Task: estimate the vdW-DF-cx result for neutral V_Pt in trigonal Ca6RhPt (space group P-31c) (32-atom supercell, elemental reference states) (remark: doubtful: it includes the strain energy of another functional's geometry).
Answer: energy of formation 1.87 eV

Task: estimate the DFT (r2SCAN) result for neutral V_As in tetragonal SrCr2As2 (space group I4/mmm) (25-atom supercell, elemental reference states) (remark: not the ground state; doubtful: it includes the strain energy of another functional's geometry).
Answer: energy of formation 3.91 eV

Q: What does optB88-vdW give for a neutral Ga-on-Y antisite in Y2PtCu4Ga3 (space group P-4m2) (30-atom cell, from the pure elements) (remark: doubtful: it includes the strain energy of another functional's geometry)?
A: The energy of formation is 2.75 eV.

Q: What does PET-OMat-S (machine-learned potential) give for neutral Ir_Si in tetragonal SrIr2Si2 (space group I4/mmm) (45-atom supercell, elemental reference states)?
A: The energy of formation is 1.98 eV.

Task: estimate the hybrid DFT (HSE06) result for neutral V_Ge (4-fold site) in tetragonal TiCoGe2 (space group P4/nmm) (32-atom supercell, elemental reference states) (remark: doubtful: it includes the strain energy of another functional's geometry).
Answer: energy of formation 3.05 eV

Q: What does hybrid DFT (HSE06) give for neutral Ga_i in cubic MgGa3 (space group Pm-3m) (32-atom host supercell, Ga-rich regime) (remark: doubtful: it includes the strain energy of another functional's geometry)?
A: The energy of formation is 1.03 eV.

Q: What does PET-MAD-S 1.6 (machine-learned potential) give for a neutral Mo vacancy (site 1 of 4) in TaMo7 (space group P4/mmm) (32-atom cell, Ta-rich)?
A: The energy of formation is 3.48 eV.

Task: estimate the hybrid DFT (HSE06) result for neutral V_Pt (4-fold site) in tetragonal Ca2RhPt3Sn4 (space group P-4m2) (30-atom supercell, elemental reference states) (remark: doubtful: it includes the strain energy of another functional's geometry).
Answer: energy of formation 1.46 eV